Simulation summary

formula; space group; case; method; remark; result; measured
inverse Heusler Mn2CoAl; F-43m; -; r2SCAN meta-GGA; doubtful; volume 13.0 Å³/atom; -
trigonal CSi5; #156; -; DFT (PBEsol); -; "elastic constant C33 266.4 GPa; elastic constant C44 55.29 GPa; Poisson's ratio (Hill average) 0.265; Vickers hardness (empirical estimate) 8.593 GPa; longitudinal speed of sound in a polycrystal 8.361 km/s; transverse speed of sound in a polycrystal 4.726 km/s"; -
monoclinic Mn2STe; #11; -2.4% axial strain in the [001] direction; SevenNet-0 (machine-learned potential); -; "energy relative to the unstrained cell 2.361 meV/atom; uniaxial stress, positive in tension -1.587 GPa"; -
trigonal HgMn2S3; #156; -; MACE-MPA-0 (machine-learned potential); -; lowest optical phonon at the zone centre (negative if imaginary) 19.49 cm⁻¹; -
CsCl-type indium monotelluride; -; -; PET-MAD-S 1.6 (machine-learned potential); -; energy relative to the I4/mcm structure 279.3 meV/atom; -
tetragonal Al5Ni2; #139; -; DFT (PBE); -; density of states within about 0.2 eV of the Fermi level 0.345 states/eV per atom; -
HfSnGe2O8; Cm; on the lattice of HfTiGe2O8; r2SCAN meta-GGA; doubtful; hole mass (harmonic mean over directions) 5.389 m_e; -
trigonal Cd3SeTe2; #156; -1% axial strain in the [0001] direction; bond-order (force field); -; volume 31.6 Å³/atom; -
WVO4; Pnc2; -; DFT (PBEsol); -; theoretical band gap 0.00 eV; -
monoclinic AlGaO6Sc2; #8; -; DFT (PBE); -; mean electron effective mass 0.53 m_e; -
monoclinic Pb8S7Se; #10; under biaxial strain of +0.75% in the (001) plane; HSE06 hybrid DFT; -; theoretical smallest direct gap 0.858 eV; -
hexagonal rubidium fluoride; #194; -; DFT (PBE); -; "transverse speed of sound in a polycrystal 1.384 km/s; elastic Debye temperature 152.0 K"; "RbF (Fm-3m): Debye temperature 224 K (from elastic constants); RbF (rock salt, Fm-3m): transverse speed of sound 1.828 km/s (295 K, Hill average of single-crystal constants, ultrasonic pulse)"